compound, space group, system, functional, remark, result
a-Ga2O3, -, "Ga atom (bonded to 4 O; to 5 O without the defect; 2.29 Å from the defect) at an O vacancy holding one H (charge +1; as H on metal; the missing O was bonded to 3 Ga; nearest metals Ga at 1.7 Å, Ga at 1.9 Å, Ga at 2.3 Å, Ga at 3.0 Å and Ga at 3.7 Å)", DFT (r2SCAN), "not checked against measurements; a learned potential made the glass; without the cell's charged background, about 0.2 eV higher per unit of positive charge; with the core hole its sign may differ", "ΔE_B(Ga 1s, initial state) with respect to the pristine-film Ga average 0.45 eV; initial-state ΔBE(Ga 1s) vs. the same atom without the defect 0.59 eV"
OCHCH2CO* dissociation to OCCH2CO* + H* at the (100) surface of iridium, -, -, rev-vdW-DF2, -, "C–H distance in the transition state, breaking bond 1.34 angstrom; absolute value of the transition-state imaginary frequency, frozen slab 565 cm^-1; q_ads(TS), net Bader charge -0.54 e; E_ZPE(TS) − E_ZPE(IS) -0.13 eV"
"In-Ga-Zn oxide (amorphous, 1:3:6 metal atomic ratio)", -, "Zn atom (bonded to 5 O; 3.71 Å from the defect) at interstitial H (charge -1; as H on metal; nearest metals In at 1.8 Å, Zn at 1.9 Å, Zn at 2.5 Å, Zn at 3.0 Å and Zn at 3.0 Å)", DFT (r2SCAN), "not checked against measurements; a learned potential made the glass; usually not the lowest form at this charge; without the cell's charged background, about 0.2 eV higher per unit of positive charge; with the core hole its sign may differ", "ΔE_B(Zn 1s, initial state) with respect to the pristine-film Zn average -0.10 eV; initial-state ΔBE(Zn 1s) vs. the same atom without the defect 0.00 eV"
elementary step HCHO* → CH2* + O* on C2H5-covered Ru(0001) with 5.9 preadsorbed C2H5 per nm², -, supercell area of 1.02 nm², harmonic transition-state theory on RPBE//rev-vdW-DF2, "the layer rearranges into a higher form than its reference, and a lower one may exist", "log10 of the reverse rate coefficient in s⁻¹ per surface site at 300 °C, for unit coverages of the reacting species -4.1"
InGaZnO4 (indium gallium zinc oxide), "P2/m, No. 10", "N-for-O substitution complexed with a W-for-In substitution, Ga and Zn ordered in rows, charge +1, spin 1/2, on the In site with 6 O at a mean 2.19 Å and the O site with 1 Ga and 3 In at a mean 2.15 Å, about Cs symmetry, nucleus: O with 1 Zn at 2.02 Å, 1 W at 2.05 Å and 2 In at 2.19 to 2.24 Å, 2.05 Å from the atom with the most spin, mean of 2 alike", r²SCAN on HSE06 geometries, sensitive to the k-mesh; in a test radical the isotropic part was over 25% off the all-electron value, a_iso(¹⁷O) -16.3 MHz; ¹⁷O dipolar hyperfine coupling T (A∥ = a_iso + 2T) -3.96 MHz
hydroxylated alpha-Al2O3 (0001) surface with 15.3 bridging OH groups per square nanometre, -, "reaction (O)2Al(OiPr)* + H2O → (O)2Al(OH)* + iPrOH (co-reactant's ligand exchange; following O-H* + AlMe2(OiPr) → O-AlMe(OiPr)* + CH4 and then O-H* + O-AlMe(OiPr)* → (O)2Al(OiPr)* + CH4; the grafted Al is bonded to two O and one OH of the surface), 1.37 nm² supercell", transition-state theory on ωB97M-V//r²SCAN+rVV10, r2SCAN+rVV10 missed its lab check on barriers; the products lie above the transition state, "log10 of the surface reaction rate constant in s⁻¹, starting from the adsorbed state, at 300 °C 5.6; log10 of the surface reaction rate constant in s⁻¹, starting from the adsorbed state, at 400 °C 6.6"
monoclinic hafnium dioxide, "P21/c, No. 14", "Lu-for-Hf substitution complexed with a Ta-for-Hf substitution, charge -1, spin 1/2, about C1 symmetry, nucleus: Hf with 7 O at 2.04 to 2.24 Å, 3.41 Å from the atom with the most spin", PBEsol on HSE06 geometries, hardly checked against measurements for such a metal; the isotropic part lacks core polarization, ¹⁷⁷Hf isotropic hyperfine parameter a_iso 24.8 MHz; axial part (A∥ − A_iso)/2 of the ¹⁷⁷Hf hyperfine tensor -0.46 MHz
Si3N4/Al0.25Ga0.75N (polar faces), -, Si atom (bonded to 3 N at 1.74 to 1.82 Å and 1 Si at 2.44 Å; 1.8 Å from the defect's centre; 4.6 Å into the amorphous Si3N4 from the interface at the metal face (0001) of Al0.25Ga0.75N) at an N vacancy (charge +1; 5.3 Å into the amorphous Si3N4 from the interface at the N face (000-1) of Al0.25Ga0.75N) in a stack, PBEsol ΔSCF on HSE06 geometries, atoms' shifts narrowly missed their lab check; one small model of the interface; includes a wider rearrangement of the stack; the frozen core made Si's shifts 12% too large in test molecules, "Si 2p core-level shift with respect to the mean binding energy in the interior of a-Si3N4 without the defect -0.68 eV; initial-state term of the Si 2p XPS chemical shift, measured from the mean peak position within the amorphous Si3N4 layer of the model without the defect -0.25 eV; Si 2p CLS, screening part (ref. mean line inside defect-free a-Si3N4) -0.43 eV"
H-passivated Ge(111) surface with one H bonded to each top-layer Ge, -, "band of the antisymmetric C-H stretch of CH3 bonded to N (the higher in wavenumber of 2 such; 3 modes per cell) at the reacting site after the step Ge-H* + Hf(NMe2)4 → Ge-Hf(NMe2)3* + HNMe2, 1.2 nm² surface cell", rev-vdW-DF2, the product may have lower forms, intensity-weighted mean harmonic frequency 3016 cm^-1
GaAl7N8, "Cm, No. 8", "K-for-Ga substitution, alloy with ordered site occupancies", DD-RSH-CAM, -, "PL FWHM (300 K, electron capture, initial charge -1) 0.66 eV"
CoSi2 (cobalt disilicide), "Fm-3m, No. 225", "(111) cleavage through a layer of substitutional As on Si sites, fluorite (C1) structure, 2.05 As atoms/nm², i.e. 1 per 4 primitive cells of the cleavage plane, no net charge in the cell, fracture between atomic planes separated by 1.53 Å, both surfaces terminated by Si", PBEsol on rescaled r²SCAN geometries, not checked against measurements, "change in relaxed work of separation per As atom (bulk-to-surface segregation energy, negative if embrittling) -1.31 eV; relative change in relaxed work of separation with respect to the pure crystal -12.5 %; relaxed work of separation W_sep (both surfaces combined) 2.99 J/m2"
substitutional Rh at the Si site 0.7 Å below the Si/Ti-terminated TiSi(210) surface, -, a > c > b, rev-vdW-DF2, this method missed its lab check on pure metals, "E_sub (Rh replacing Si, solid Rh and Si as references) 0.70 eV; segregation energy relative to the equivalent site 5.0 Å below the surface (negative if this site is favored) -0.26 eV"
"In-Ga-Zn oxide (amorphous, 3:2:1 metal atomic ratio)", -, metal atom (of those within 4 Å) whose 1s level changes most at an O vacancy (charge +2), r²SCAN ΔSCF, not checked against measurements; a learned potential made the glass; some sites include a lasting rearrangement of the glass, 1σ of the Ga 2p CLS (N = 9 sites with Ga as that atom) 0.49 eV
wurtzite aluminium nitride, -, "Ga-for-Al substitution complexed with a Ge-for-Al substitution, q = 0, S = 1/2, approximate Cs symmetry", hybrid DFT (HSE06), this charge is never the stable one, net unpaired spin on all aluminum atoms combined 0.18 electrons; net unpaired spin on all gallium atoms combined 0.00 electrons; net unpaired spin on all germanium atoms combined 0.28 electrons; net unpaired spin on all nitrogen atoms combined 0.54 electrons
a shorted capacitor of polar (Pca21) Hf0.5Zr0.5O2 (111) between Ru(0001) electrodes, -, "6 cation planes thick, ordered alloy, hcp Ru strained to fit the film, abrupt single-domain model, polarization counted from cubic fluorite, with Ta in place of the metal of the electrode's first plane at its top interface, polarized away from the top interface", PBEsol on r²SCAN+rVV10 geometries, the same calculation in HSE06 missed its lab check; an electrode reconstructed, electron barrier Φ_e at the interface with negative bound polarization charge 1.05 eV; electron barrier height for polarization directed toward the interface 1.75 eV; p-type SBH (polarization away from the interface) 2.96 eV; depth of the valence-band maximum below the electrode Fermi level (P toward the interface) 2.27 eV
HfSi2 (hafnium disilicide), "Cmcm, No. 63", "unsupported nanowire of diameter 0.58 nm with its axis along [100], made, Hf2Si4 per period, 6 atoms in total", DFT (r2SCAN), "this method missed its lab check on elements' work functions; magnetic here, unlike the bulk, perhaps spuriously", work function 3.89 eV
HCHO on F-precovered Rh(111) (11.9 F/nm²), -, supercell area of 1.01 nm², optB88-vdW//rev-vdW-DF2, the same calculation in rev-vdW-DF2 missed its lab check on clean surfaces, adsorption energy E_ads (negative = bound) -1.28 eV; ΔE_ads relative to the clean surface (positive = weaker adsorption) -0.17 eV
Ta2C (ditantalum carbide), "P-3m1, No. 164", interstitial Os atom, optB86b-vdW on r²SCAN geometries, "not checked against measurements; a lower, disordered structure isn't counted", Os defect formation energy (reference: elemental bulk Os) 6.95 eV
monoclinic zirconium oxide, "P21/c, No. 14", "Cl-for-O substitution complexed with a Hf-for-Zr substitution, charge 0, spin 1/2, on the O site with 3 Zr at a mean 2.09 Å, about C1 symmetry, nucleus: Zr with 7 O at 2.06 to 2.29 Å, 3.12 Å from the atom with the most spin", hybrid DFT (HSE06), "hardly checked against measurements for such a metal; the orbital term is left out, and may be large; the isotropic part lacks core polarization", ⁹¹Zr dipolar hyperfine term T (A∥ = a_iso + 2T) -6.70 MHz
monoclinic As2Se3, P21/c, "Au on As's site, on the 4e site with 3 Se neighbours at a mean 2.43 Å", r²SCAN+rVV10 with HSE06 band edges, "spin-orbit coupling matters here, and is left out; less sure for a partly filled d or f shell; a charge may not be stable; a lower state may be missing", ε(2+/+) − E_v 0.24 eV; E_c − ε(2+/+) 1.75 eV
NH2OH + GeH(GeH3)3 reaction yielding GeH(GeH3)2(ONH2) + GeH4 in water, -, "1 mol dm⁻³ in pure water, undissociated forms, no explicit solvent", r²SCAN-D4/SMD//B3LYP-D4, checked against only a few measurements, ΔG at 25 °C 18.1 kJ mol⁻¹
"GaAs(100)-(2×2), ending in As dimers with one H each", -, "recoil ejection of H from the surface, PKA: outermost H with 1 H–As bond to the surface, E_PKA = 3.245 eV, direction: outward normal, cell: 1.28 nm², temperature: 0 K, one trajectory", r²SCAN molecular dynamics, -, local magnetic moment in the atomic spheres of the H at 2.31 fs 0.00 Bohr magnetons; local magnetic moment in the atomic spheres of the H at 5.51 fs 0.25 Bohr magnetons; local magnetic moment in the atomic spheres of the H at 10.48 fs 0.34 Bohr magnetons; local magnetic moment in the atomic spheres of the H at 17.6 fs 0.37 Bohr magnetons
RhAl, Pm-3m, "in shear on (110) along [1-11], other stresses relaxed", DFT-PBEsol, -, shear stress (true) at 1.4% applied shear strain 1.48 GPa; shear stress (true) at 3.5% applied shear strain 3.20 GPa; shear stress (true) at 7% applied shear strain 4.95 GPa; shear stress (true) at 10.5% applied shear strain 7.03 GPa; shear stress (true) at 14% applied shear strain 8.94 GPa; shear stress (true) at 17.5% applied shear strain 10.7 GPa
"diamond(111), with one H on each top C atom, after adsorbing 1.1 HCl per nm²", -, "reaction HCl(g) → HCl(surface, split or whole), 0.88 nm² supercell", rev-vdW-DF2//r²SCAN+rVV10, "r2SCAN+rVV10 missed its lab check on metals; a rebuilt layer, which a real surface needn't reach", ΔE_r averaged over coverage from 0 to this value 2.74 eV